According to DFT (r2SCAN), zinc(II) sulfide (Pbam) has a bulk modulus K of 76 GPa. In the lab, ZnS (cubic, F-43m) shows a bulk modulus of 78 GPa (293 K, polycrystal average from single-crystal data).

At the DFT (r2SCAN) level, Heusler Ru2TiAl (Fm-3m) shows a volume of 13.9 A^3/atom.

According to r2SCAN+rVV10 with HSE06 band edges, a film of ZnF2(101) (P4_2/mnm) on As2SO6(001) (P2_12_12) has a valence-band edge of ZnF2 above that of As2SO6 of -1.09 eV and a conduction-band edge of ZnF2 above that of As2SO6 of -0.653 eV.

At the r2SCAN+rVV10 with HSE06 band edges level, VTc(100) (Pm-3m) on ZnGa2O4(100) (Fd-3m), fit 2 (remark: this method failed a lab check: a barrier's change between two metals on one substrate) shows an n-SBH of 1.05 eV and a p-SBH of 3.37 eV.

At the r2SCAN+rVV10 level, LuMg(111) (Pm-3m)/BaAgP(0001) (P6_3/mmc) shows a shortest interatomic distance across the interface of 2.68 angstrom and an interfacial dipole of 2.46 eV.

At the r2SCAN+rVV10 level, Ho(0001) (P6_3/mmc)/SrS(100) (Fm-3m) shows a shortest interatomic distance across the interface of 2.77 angstrom and an interfacial dipole of 1.36 eV.

At the r2SCAN+rVV10 level, NaBr(110) (Fm-3m)/Ba3Nb2O8(01-12) (R-3m) shows an ideal work of separation of 0.820 J/m², a shortest interatomic distance across the interface of 2.22 angstrom and an interfacial dipole of 0.604 eV.

At the r2SCAN+rVV10 with HSE06 band edges level, a film of Ge(111) (Fd-3m) on SrAl4O7(110) (C2/c) shows a valence-band edge of Ge above that of SrAl4O7 of 3.93 eV and a conduction-band edge of Ge above that of SrAl4O7 of -0.990 eV.

According to r2SCAN+rVV10, single-layer BiOBr supported on NbS2 has an energy per unit area to separate the interface into unrelaxed slabs of 0.231 J/m², an interlayer distance of 3.32 angstrom, a WF of the contact of 6.28 eV and a vacuum-level shift ΔE_vac upon sheet adsorption of -0.128 eV.

According to r2SCAN+rVV10, TiSi(210) (Pnma)/In2O3(100) (Ia-3), fit 2 has a shortest interatomic distance across the interface of 1.76 angstrom.

At the DFT (r2SCAN) level, Ba3TiO4(O2) (R3c) shows a misfit strain for the best symmetry-preserving match to Si(111) of 4.4 %, a MCIA on the silicon (111) substrate for mismatch up to 2% of 103 Å², a misfit strain for the best simple symmetry-preserving match to Si(111) of 4.4 % and an in-plane strain for the best simple epitaxial match to the silicon (111) substrate of 4.4 %.

According to r2SCAN+rVV10, RuO2(100) (P4_2/mnm)/V(110) (Im-3m) has an ideal work of separation of 6.05 J/m², a shortest interatomic distance across the interface of 1.85 angstrom and a ΔΦ (RuO2 relative to V) of 0.807 eV.

According to r2SCAN+rVV10, the (100) surface of CdO (Fm-3m) has a surface formation energy of 0.98 J/m². In the lab, CdO (Fm-3m) shows a mean surface energy of 0.5 J/m² (rough surface enthalpy from heat of dissolution of powder, heat of solution calorimetry).

According to r2SCAN+rVV10, Ti3Mo5C3 (P4/mmm) (partner: MgO(001)) has a r2SCAN+rVV10 work of adhesion to MgO(001) of 2.67 J/m².

At the DFT (r2SCAN) level, BaSr2Cu2Sc2O5S2 (I4/mmm) shows a volume of 15.6 A^3/atom.

According to r2SCAN+rVV10 with HSE06 band edges, a film of ZnS(110) (F-43m) on RuTe2(110) (Pa-3) has a valence-band edge of ZnS above that of RuTe2 of -0.668 eV and a conduction-band edge of ZnS above that of RuTe2 of 2.03 eV.